* Sc3MgZn4 [I4/mmm]: DFT-r2SCAN T_c using a Morel–Anderson pseudopotential μ* of 0.10 0.00 K, T_c using a Morel–Anderson pseudopotential μ* of 0.16 0.00 K
* NbSiAs [P4/nmm]: DFT-r2SCAN T_c using a Morel–Anderson pseudopotential μ* of 0.10 0.00 K, T_c using a Morel–Anderson pseudopotential μ* of 0.16 0.00 K
* hexagonal tungsten carbide: DFT-r2SCAN T_c using a Morel–Anderson pseudopotential μ* of 0.10 0.00 K, T_c using a Morel–Anderson pseudopotential μ* of 0.16 0.00 K
* Cu2Al3 [P-3m1]: DFT-r2SCAN T_c using a Morel–Anderson pseudopotential μ* of 0.10 0.00 K, T_c using a Morel–Anderson pseudopotential μ* of 0.16 0.00 K
* HfZr2N3 [P-3m1]: PBEsol + SOC T_c using a Morel–Anderson pseudopotential μ* of 0.10 10 K, T_c using a Morel–Anderson pseudopotential μ* of 0.16 5.2 K
* Mg2Pd2Ga3 [C2/m]: DFT-r2SCAN T_c using a Morel–Anderson pseudopotential μ* of 0.10 0.58 K, T_c using a Morel–Anderson pseudopotential μ* of 0.16 0.00 K
* Ti4NiZn [P4/mmm]: DFT-r2SCAN T_c using a Morel–Anderson pseudopotential μ* of 0.10 1.2 K, T_c using a Morel–Anderson pseudopotential μ* of 0.16 0.24 K
* SrCo2Al9 [P6/mmm]: DFT-r2SCAN T_c using a Morel–Anderson pseudopotential μ* of 0.10 0.00 K, T_c using a Morel–Anderson pseudopotential μ* of 0.16 0.00 K
* Pd15P2 [R-3]: DFT-r2SCAN T_c using a Morel–Anderson pseudopotential μ* of 0.10 0.00 K, T_c using a Morel–Anderson pseudopotential μ* of 0.16 0.00 K
* BaCuAl2 [Cmcm]: DFT-r2SCAN T_c using a Morel–Anderson pseudopotential μ* of 0.10 0.92 K, T_c using a Morel–Anderson pseudopotential μ* of 0.16 0.17 K
* Ca2NiSi3 [Fmmm]: DFT-r2SCAN T_c using a Morel–Anderson pseudopotential μ* of 0.10 0.00 K, T_c using a Morel–Anderson pseudopotential μ* of 0.16 0.00 K
* CaIrGe3 [I4mm]: DFT-r2SCAN T_c using a Morel–Anderson pseudopotential μ* of 0.10 1.5 K, T_c using a Morel–Anderson pseudopotential μ* of 0.16 0.44 K